Computed values

We ran r²SCAN+rVV10 on monoclinic Ni5IrSe12 (space group C2/m) and found that its average atomic basin volume of nickel from Bader analysis is 10.3 Å^3, its average atomic basin volume of iridium from Bader analysis is 17.2 Å^3 and its average atomic basin volume of selenium from Bader analysis is 22.9 Å^3.

When TiMnNiGa (space group F-43m) is calculated with DFT-r2SCAN, the average atomic basin volume of titanium from Bader analysis is 10.2 Å^3, the average atomic basin volume of manganese from Bader analysis is 13.4 Å^3, the average atomic basin volume of nickel from Bader analysis is 14.6 Å^3 and the average atomic basin volume of gallium from Bader analysis is 15.0 Å^3.

We ran DFT-r2SCAN on Ca2AuZn7 (space group P-4m2) and found that its average atomic basin volume of calcium from Bader analysis is 14.5 Å^3, its average atomic basin volume of gold from Bader analysis is 26.2 Å^3 and its average atomic basin volume of zinc from Bader analysis is 18.9 Å^3.

We ran r²SCAN+rVV10 on rhombohedral Cs2K2HgAs2 (space group R-3m) and found that its average atomic basin volume of cesium from Bader analysis is 43.0 Å^3, its average atomic basin volume of potassium from Bader analysis is 26.7 Å^3, its average atomic basin volume of mercury from Bader analysis is 45.2 Å^3 and its average atomic basin volume of arsenic from Bader analysis is 49.8 Å^3.

We ran DFT-r2SCAN on VCrCoSi (space group F-43m) and found that its average atomic basin volume of vanadium from Bader analysis is 9.2 Å^3, its average atomic basin volume of chromium from Bader analysis is 10.7 Å^3, its average atomic basin volume of cobalt from Bader analysis is 12.1 Å^3 and its average atomic basin volume of silicon from Bader analysis is 13.0 Å^3.

When tetragonal Sc2CoRh5B2 (space group P4/mbm) is calculated with DFT-r2SCAN, the average atomic basin volume of scandium from Bader analysis is 9.7 Å^3, the average atomic basin volume of cobalt from Bader analysis is 11.6 Å^3, the average atomic basin volume of rhodium from Bader analysis is 16.9 Å^3 and the average atomic basin volume of boron from Bader analysis is 7.4 Å^3.

When Ca3RhO6 (space group R-3) is calculated with DFT-r2SCAN, the average atomic basin volume of calcium from Bader analysis is 12.0 Å^3, the average atomic basin volume of rhodium from Bader analysis is 9.7 Å^3 and the average atomic basin volume of oxygen from Bader analysis is 15.2 Å^3.

When Ba6PdPtIn (space group P312) is calculated with DFT-r2SCAN, the average atomic basin volume of barium from Bader analysis is 42.6 Å^3, the average atomic basin volume of palladium from Bader analysis is 48.8 Å^3, the average atomic basin volume of platinum from Bader analysis is 49.6 Å^3 and the average atomic basin volume of indium from Bader analysis is 84.1 Å^3.